Simulation summary

Calculations on Rb₄CrS₄ in P4̄3m with optB88-vdW yield a net magnetization of 0.22 Bohr magnetons per atom. Calculations on In2Cd3SnO8 in Cm with SevenNet-0 (machine-learned potential) yield a compression modulus of 102 GPa. Calculations on Sn₃MoSe₈ in P6̄m2 with rVV10 yield a volume of 24.9 Å3/atom. With SevenNet-0 (machine-learned potential), we obtain for ZnSbAsO in P4/nmm a volume of 18.0 Å3/atom. Calculations on FeIrP in Amm2 with TPSS yield a net magnetization of 0.69 Bohr magnetons per atom. With PBEsol, we obtain for tin antimonide (SnSb) in Pm3̄m (in the unit cell of BiSb) a density of states within about 0.2 eV of the Fermi energy of 0.616 states/eV per atom and a Fermi velocity averaged over the Fermi surface of 12.29 10⁵ m/s. With SevenNet-l3i5 (machine-learned potential), we obtain for Pb2HfTiO6 in Pmm2 (+1% uniaxial strain along [010]) an E_strain of 0.741 meV per atom and a uniaxial stress σ (positive in tension) of 1.717 GPa. Calculations on NaAuTe in P6₃/mmc (uniaxial strain ∥ [0001]: -0.5%) with PBE yield a frequency of the lowest Γ-point optical mode (negative values denote imaginary frequencies) of 10.34 cm-1. Calculations on Mo₁₀Ge₃Si₃ in Fmm2 (uniaxial strain ∥ [100]: -3.6%) with PBE yield a density of states within about 0.4 eV of the Fermi energy of 0.608 states/eV per atom, an E_strain of 19.95 meV per atom and a uniaxial stress σ (positive in tension) of -12.35 GPa. Calculations on Sr2AlBiO6 in P4/mmm with PBEsol yield a compression modulus of 139 GPa. Calculations on Ti₄AlC₂Sn in P6̄m2 with PBE+SOC yield a density of states within about 0.2 eV of the Fermi energy of 0.352 states/eV per atom. Calculations on Cr3Si-type Nb₃Rh with TPSS yield a density of states within about 0.2 eV of the Fermi energy of 0.755 states/eV per atom. Calculations on AgScSe2 in P4/mmm with PET-OMat-S (machine-learned potential) yield a G_H of 21.26 GPa, a Young's modulus (Voigt–Reuss–Hill average) of 58.25 GPa, a c11 of 104.7 GPa, a c12 of 59.50 GPa, a c13 of 54.91 GPa and a c33 of 125.2 GPa. With r2SCAN, we obtain for 15R-zinc sulphide in R3m a volumetric mass density of 4.137 g/cm³, an average distance from each atom to its closest neighbor of 2.333 Å, a lattice parameter a of 3.808 Å, a cell parameter along the c axis of 46.72 Å and a shortest distance between zinc and a neighbouring atom of 2.332 Å. Experiment gives it a = 3.83, c = 46.84 Å (15R). Experiment gives ZnS (wurtzite, P63mc) a density of 4.102 g/cm³. Calculations on silicon (Si) in P6₃/mmc with PBE yield a volumetric mass density of 3.213 g/cm³, an average distance from each atom to its closest neighbor of 2.699 Å, a lattice parameter a of 2.699 Å, a cell parameter along the c axis of 9.201 Å and an average Si-site bond length (12 nearest neighbors) of 2.739 Å. Experimentally, Si (Fd-3m) has a density of 2.3 g/cm³ (bulk). Calculations on NaBiO₂ in R3̄m with r2SCAN yield a harmonic mean of the directional hole effective masses of 2.491 m_0. Calculations on NbWMo₂S₈ in Imm2 ((010) plane strained biaxially by +1.5%) with PBE+D3(BJ) (remark: doubtful) yield a density of states within about 0.4 eV of the Fermi energy of 0.226 states/eV per atom. Calculations on Ti2NbN2 in R3m with PET-OMAD-S (machine-learned potential) yield a G_H of 90.53 GPa, a Young's modulus (Voigt–Reuss–Hill average) of 238.7 GPa, a c11 of 381.9 GPa, a c12 of 114.4 GPa, a c13 of 156.6 GPa and a c33 of 351.0 GPa. Calculations on CeAgSn in P6₃mc with r2SCAN yield a largest local spin magnetic moment μ_spin of 0.958 Bohr magnetons. With PBEsol, we obtain for SnSiO₄ in I4̄ ((110) plane strained biaxially by +1%) (remark: doubtful) a harmonic mean of the directional hole effective masses of 4.757 m_0. Calculations on Laves phase KBi₂ ((001) plane strained biaxially by +2.4%) with PET-MAD-S 1.6 (machine-learned potential) yield an E_strain of 5.447 meV per atom and an average in-plane stress (tensile positive) of 0.979 GPa. With PBEsol, we obtain for CsCuO in Cmcm a frequency of the lowest Γ-point optical mode (negative values denote imaginary frequencies) of 36.36 cm-1. Calculations on Ti₈CN₃ in C222 (pressure: 4 GPa) with PBEsol yield a lattice parameter a of 5.808 Å, a unit-cell parameter b of 8.712 Å, a cell parameter along the c axis of 5.810 Å, a volumetric mass density of 4.936 g/cm³, an average distance from each atom to its closest neighbor of 2.034 Å and a smallest first-neighbour distance of carbon of 2.049 Å. Calculations on Co₃Pd₂ in C2/m with MACE-MPA-0 (machine-learned potential) yield a formation energy per atom of 0.07 eV/atom.